Calculated properties

* LaYNb2O8 in C2, neutral niobium self-interstitial, 24-atom cell, from the pure elements: DFT (PBEsol) (remark: doubtful: it includes the strain energy of another functional's geometry) formation energy 2.08 eV
* ZrSnHf2Si4O16 in Immm, neutral missing silicon atom (site 2 of 2), 24-atom cell, from the pure elements: r2SCAN+rVV10 formation energy 13.31 eV
* alpha-germanium telluride in R3m, neutral missing tellurium atom, 32-atom cell, Te-rich: SCAN (remark: doubtful: it includes the strain energy of another functional's geometry) formation energy 2.43 eV
* Ge4Si3 in Cm, neutral missing silicon atom (site 5 of 6), 42-atom cell, Ge-rich: PET-MAD-S 1.6 (machine-learned potential) formation energy 2.90 eV
* In7As6Sb in I-4m2, neutral antisite arsenic on the indium sublattice (site 4 of 4), 28-atom cell, from the pure elements: r2SCAN meta-GGA formation energy 1.76 eV
* ScInN2 in C2/m, neutral antisite scandium on the indium sublattice, 32-atom cell, from the pure elements: r2SCAN+rVV10 (remark: doubtful: it includes the strain energy of another functional's geometry) formation energy -4.57 eV
* PZT 50/50 in Pm, neutral titanium self-interstitial, 30-atom cell, from the pure elements: SCAN (remark: doubtful: it includes the strain energy of another functional's geometry) formation energy 1.80 eV
* HfZrTiN3 in P3m1, neutral missing titanium atom, 24-atom cell, from the pure elements: DFT (PBEsol) formation energy 3.59 eV
* PtCu3Al8 in C222, neutral antisite aluminum on the copper sublattice (site 2 of 3), 36-atom cell, from the pure elements: PET-OMat-S (machine-learned potential) formation energy 0.63 eV
* Ge2SbGaTe5 in P3m1, neutral Ge-on-Ga antisite, 36-atom cell, from the pure elements: SevenNet-0 (machine-learned potential) (remark: doubtful: it includes the strain energy of another functional's geometry) formation energy 0.24 eV
* Ba2ZrTiO6 in Fm-3m, neutral oxygen self-interstitial, 30-atom cell, from the pure elements: DFT (PBE) formation energy 1.49 eV
* RhAl2 in P4/mmm, neutral nitrogen interstitial, 24-atom cell, Al-rich: r2SCAN meta-GGA (remark: doubtful) formation energy -1.31 eV
* ThSc3As4 in Pm-3m, neutral As vacancy (next to 4 Sc and 2 Th), 32-atom cell, from the pure elements: MACE-MPA-0 (machine-learned potential) formation energy 3.18 eV
* Fe3Ni2 in C2/m, neutral oxygen interstitial, 30-atom cell, Ni-rich: r2SCAN meta-GGA (remark: doubtful: it includes the strain energy of another functional's geometry) formation energy -0.90 eV
* strontium nitride chloride in R-3m, neutral missing strontium atom, under +1% of biaxial strain in the (0001) plane, 28-atom cell, from the pure elements: SevenNet-0+D3(BJ) (machine-learned potential) formation energy 3.30 eV
* Sn2Si7C in P1, neutral missing silicon atom (site 1 of 7), 30-atom cell, from the pure elements: RPBE (remark: doubtful: it includes the strain energy of another functional's geometry) formation energy 1.15 eV
* Al2PAs in R3m, neutral lithium interstitial, 28-atom cell, from the pure elements: r2SCAN meta-GGA formation energy 0.44 eV
* scandium aluminate in R-3, neutral missing aluminum atom, 40-atom cell, from the pure elements: DFT-LDA formation energy 13.03 eV
* W4SSe7 in P3m1, neutral tungsten self-interstitial, 36-atom cell, from the pure elements: rev-vdW-DF2 formation energy 4.58 eV
* TiSnS3Se in P3m1, neutral antisite sulfur on the tin sublattice, 24-atom cell, from the pure elements: r2SCAN meta-GGA (remark: doubtful: it includes the strain energy of another functional's geometry) formation energy 2.46 eV
* MgMn3Te4 in P-4m2, neutral missing magnesium atom, 32-atom cell, from the pure elements: PET-OMat-S (machine-learned potential) formation energy 2.39 eV
* WMoSe2Te2 in P-6m2, neutral antisite tellurium on the selenium sublattice, 24-atom cell, from the pure elements: r2SCAN+rVV10 (remark: doubtful: it includes the strain energy of another functional's geometry) formation energy 0.64 eV
* In3GaP4 in P-4m2, neutral copper interstitial, under +1.6% of biaxial strain in the (001) plane (on the ordered crystal's own axes), 32-atom cell, from the pure elements: DFT-LDA (remark: doubtful: it includes the strain energy of another functional's geometry) formation energy 1.14 eV
* RbLiCu2Te2 in P-3m1, neutral Cu-on-Li antisite, 24-atom cell, from the pure elements: PET-OMat-S+D3(BJ) (machine-learned potential) formation energy 1.92 eV